PET-OMAD-S (machine-learned potential) run on cubic magnesium titanium oxide (Mg₆TiO₈) (Fm-3m, #225), +1% uniaxial strain along [001] (remark: without LO-TO splitting) finished: highest Γ-point phonon frequency = 641 cm^-1
rVV10 run on C10H6O6 (C2/c), at 3 GPa (remark: without LO-TO splitting) finished: highest Γ-point phonon frequency = 3256 cm^-1
rVV10 run on rhombohedral CH₆F₆N₃As (R-3m, #166) (remark: without LO-TO splitting) finished: highest Γ-point phonon frequency = 3568 cm^-1
MACE-MPA-0 (machine-learned potential) run on cubic magnesium zinc phosphide (Mg₃Zn₃P₄) (P-43m, #215) (remark: without LO-TO splitting) finished: highest Γ-point phonon frequency = 308 cm^-1
BEEF-vdW run on tetragonal Ti₂SiBiTe₂ (P-4m2, #115) (remark: without LO-TO splitting) finished: highest Γ-point phonon frequency = 263 cm^-1
MACE-MPA-0 (machine-learned potential) run on orthorhombic MgCd₃Se₃Te (Pmm2, #25) (remark: without LO-TO splitting) finished: highest Γ-point phonon frequency = 198 cm^-1
MACE-MPA-0+D3(BJ) (machine-learned potential) run on Bi2LaInO6 (R3) (remark: without LO-TO splitting) finished: highest Γ-point phonon frequency = 521 cm^-1
PBEsol run on tetragonal FeCoNi₄Zn₂C₂ (I4/mmm, #139) (remark: without LO-TO splitting) finished: highest Γ-point phonon frequency = 853 cm^-1
SevenNet-l3i5 (machine-learned potential) run on rhombohedral Y-Ru-Ni-Ga compound YRu₂NiGa₄ (R-3m, #166) (remark: without LO-TO splitting) finished: highest Γ-point phonon frequency = 247 cm^-1
HSE06 run on BaZnCd6 (P4/mmm) (remark: without LO-TO splitting) finished: highest Γ-point phonon frequency = 151 cm^-1
SevenNet-l3i5 (machine-learned potential) run on orthorhombic Fe-Co-Pt compound Fe₃Co₃Pt₂ (Fmmm, #69) (remark: without LO-TO splitting) finished: highest Γ-point phonon frequency = 272 cm^-1
SevenNet-0 (machine-learned potential) run on tetragonal Ta-Nb-Mn-Mo compound Ta₈Nb₂MnMo (I4/mmm, #139) (remark: without LO-TO splitting) finished: highest Γ-point phonon frequency = 152 cm^-1
PET-OMat-S (machine-learned potential) run on Mn2Ta2CSi2 (I4/mmm) (remark: without LO-TO splitting) finished: highest Γ-point phonon frequency = 727 cm^-1
PBEsol run on tetragonal rubidium magnesium antimonide (RbMg₄Sb₃) (P4/mmm, #123) (remark: without LO-TO splitting) finished: highest Γ-point phonon frequency = 273 cm^-1
HSE06 run on hexagonal cobalt molybdenum arsenide (CoMoAs₂) (P6₃/mmc, #194) (remark: without LO-TO splitting) finished: highest Γ-point phonon frequency = 295 cm^-1
PET-OMAD-S (machine-learned potential) run on monoclinic Zr₂V₄Mo₂Si₃Ge (C2, #5) (remark: without LO-TO splitting) finished: highest Γ-point phonon frequency = 432 cm^-1
PBEsol run on Pd5Zn4Al (P4/mmm) (remark: without LO-TO splitting) finished: highest Γ-point phonon frequency = 296 cm^-1
MACE-MPA-0 (machine-learned potential) run on Cr4Mn3Ru (Pmmm) (remark: without LO-TO splitting) finished: highest Γ-point phonon frequency = 216 cm^-1
PET-OMat-S (machine-learned potential) run on tetragonal Rh-Ni-Ru-Al compound Rh₃Ni₃Ru₂Al₈ (P4/mmm, #123) (remark: without LO-TO splitting) finished: highest Γ-point phonon frequency = 382 cm^-1
PET-OMat-S (machine-learned potential) run on tetragonal yttrium scandium phosphide (Y₄ScP₅) (I4/m, #87) (remark: without LO-TO splitting) finished: highest Γ-point phonon frequency = 295 cm^-1
PBEsol run on hexagonal cobalt tungsten antimonide (CoWSb₂) (P6₃/mmc, #194) (remark: without LO-TO splitting) finished: highest Γ-point phonon frequency = 245 cm^-1
MACE-MPA-0 (machine-learned potential) run on hexagonal Pt₂GeSi₂ (P6₃/mmc, #194) (remark: without LO-TO splitting) finished: highest Γ-point phonon frequency = 317 cm^-1
r²SCAN run on cubic Mo-Rh compound Mo₃Rh (Pm-3n, #223) (remark: without LO-TO splitting) finished: highest Γ-point phonon frequency = 261 cm^-1
PBEsol run on trigonal Al-Pb compound Al₄Pb (P-3m1, #164) (remark: without LO-TO splitting) finished: highest Γ-point phonon frequency = 309 cm^-1
SevenNet-l3i5 (machine-learned potential) run on monoclinic Pd-Cu compound Pd₂Cu₅ (C2/c, #15) (remark: without LO-TO splitting) finished: highest Γ-point phonon frequency = 239 cm^-1
PBEsol run on Na3VSSe3 (R3m) (remark: without LO-TO splitting) finished: highest Γ-point phonon frequency = 471 cm^-1
WC run on orthorhombic Nb-Ag compound NbAg₂ (Immm, #71) (remark: without LO-TO splitting) finished: highest Γ-point phonon frequency = 187 cm^-1
r²SCAN run on tetragonal cesium magnesium tin selenide (Cs₂MgSnSe₄) (I-42m, #121) (remark: without LO-TO splitting) finished: highest Γ-point phonon frequency = 283 cm^-1
PET-OMat-S (machine-learned potential) run on orthorhombic Ti-Mn-Pd-Cd compound TiMnPdCd (Pmmm, #47) (remark: doubtful: it relaxed to a cell whose proportions differ from the given one's by over 8%; without LO-TO splitting) finished: highest Γ-point phonon frequency = 232 cm^-1
rVV10 run on trigonal titanium tin niobium sulfide (TiSn₂NbS₈) (P3m1, #156) (remark: without LO-TO splitting) finished: highest Γ-point phonon frequency = 358 cm^-1
MACE-MPA-0 (machine-learned potential) run on trigonal calcium magnesium oxide (Ca₂MgO₃) (P-3m1, #164) (remark: without LO-TO splitting) finished: highest Γ-point phonon frequency = 545 cm^-1
PET-OMat-S (machine-learned potential) run on orthorhombic LuRu₂GeC (Cmcm, #63) (remark: without LO-TO splitting) finished: highest Γ-point phonon frequency = 940 cm^-1